Calculated properties

## tetragonal titanium selenide (Ti3Se2) (I4/mmm), lattice parameters set to Hf3Se2 values
HISS results
theoretical band gap Eg: 0.0 eV

## cubic MgCu4Tl intermetallic (F-43m)
PBEsol results
density of states within about 0.2 eV of the Fermi energy: 0.441 states/eV per atom
Hill-averaged shear modulus GH: 30.80 GPa
E_VRH: 84.45 GPa
stiffness matrix element C11: 141.9 GPa
stiffness matrix element C12: 92.40 GPa
stiffness matrix element C44: 35.67 GPa

## monoclinic rubidium iron telluride (RbFeTe2) (C2/c)
HSE06 results
highest Γ-point phonon frequency of the simulation cell: 246.2 1/cm
highest spin magnetic moment among all atomic sites: 3.700 μ_B

## tetragonal hafnium titanium antimonide (Hf2TiSb) (P4/mmm)
PBEsol results
lowest Γ-point phonon frequency excluding acoustic modes (imaginary reported as negative): 106.2 1/cm

## tetragonal iridium aluminum germanide (Ir5Al4Ge) (P4/mmm), +2% strain along [110], no Poisson relaxation
WC results
remark: doubtful
density of states within about 0.2 eV of the Fermi energy: 0.350 states/eV per atom

## orthorhombic calcium titanium nitride (CaTi2N3) (Immm)
PBEsol results
polycrystalline longitudinal elastic wave velocity vl: 8.666 km/s
transverse elastic wave velocity in the polycrystal: 4.935 km/s
Debye temperature ΘD from the average sound velocity: 721.3 K

## cubic gold niobium fluoride (AuNbF6) (Fm-3m)
r2SCAN results
remark: doubtful
hole effective mass mh* harmonically averaged over directions: 1.918 mₑ

## monoclinic strontium calcium cadmium telluride (SrCa4CdTe6) (C2/m)
PBEsol results
remark: doubtful
electron effective mass m*: 1.03 mₑ

## tetragonal ordered Mg0.25Zn0.75ZrBi (I4mm)
PBEsol results
compression modulus: 71 GPa

## trigonal ordered WS0.75Se1.25 (P3m1)
M08-SO results
theoretical band gap Eg: 2.9 eV

## Ag2Zn2TeO6 (C2/m)
PBEsol results
lowest Γ-point phonon frequency excluding acoustic modes (imaginary reported as negative): 57.39 1/cm

## monoclinic ordered HgS0.25Se0.75 (Cm)
r2SCAN results
remark: without LO-TO splitting
highest-frequency Γ mode without LO–TO splitting: 235 1/cm

## rhombohedral Zr2Ir3Cd2 intermetallic (R-3m), +2.4% strain along [1-100], no Poisson relaxation
HSEsol results
theoretical band gap Eg: 0.0 eV

## CoPt (Pmma)
r2SCAN results
remark: not the ground state
crystallographic density Dx: 15.69 g/cm^3
⟨dNN⟩: 2.604 angstrom
lattice constant a: 4.303 angstrom
lattice constant b: 2.699 angstrom
lattice constant c: 4.630 angstrom
average Co-site bond length (12 nearest neighbors): 2.661 angstrom
lab value: CoPt (P4/mmm): density = 15.5 g/cm³ (equiatomic permanent-magnet alloy)

## cubic WO3, (111)-plane biaxial strain: +2.4%
PBEsol+SOC results
E_strained − E_unstrained: 14.71 meV/atom
mean in-plane normal stress in the tension-positive convention: 7.134 GPa

## tetragonal CuBiOTe (P4/nmm), uniaxial [100] strain of -1.5%
r2SCAN+SOC results
density of states within about 0.2 eV of the Fermi energy: 0.101 states/eV per atom

## chalcopyrite-type ZnGeP2, (001)-plane biaxial strain: +3.6%
evGW@r2SCAN results
theoretical smallest direct gap: 1.689 eV
lab value: unstrained ZnGeP2 (chalcopyrite, I-42d): smallest direct gap = 2.37 eV (298 K)

## triclinic WNb2 intermetallic (P-1), lattice parameters set to WMo2 values
TM results
density of states within about 0.2 eV of the Fermi energy: 0.838 states/eV per atom

## tetragonal strontium ruthenium nitride (Sr2RuN2) (I4/mmm)
MACE-MPA-0 (machine-learned potential) results
lowest Γ-point phonon frequency excluding acoustic modes (imaginary reported as negative): 103.6 1/cm

## monoclinic ordered ZnSnP1.5Sb0.5 (C2)
r2SCAN0+SOC results
theoretical band gap Eg: 1.9 eV

## tetragonal ordered Rb0.5K1.5Se (P-4m2)
PET-OMAD-S (machine-learned potential) results
lowest Γ-point phonon frequency excluding acoustic modes (imaginary reported as negative): 58.31 1/cm

## triclinic ordered InAl0.5Ga0.5BN3 (P1)
PBEsol results
static dielectric constant ε0: 12

## monoclinic AgCuZn4 intermetallic (C2/m)
r2SCAN results
crystallographic density Dx: 8.559 g/cm^3
⟨dNN⟩: 2.643 angstrom
lattice constant a: 4.543 angstrom
lattice constant b: 8.401 angstrom
lattice constant c: 4.525 angstrom
lattice parameter β (conventional cell): 103.4 deg

## TeSe2 (C2/m), +1% uniaxial strain along [001]
r2SCAN+D3(BJ) results
volume per atom: 28 Å³/atom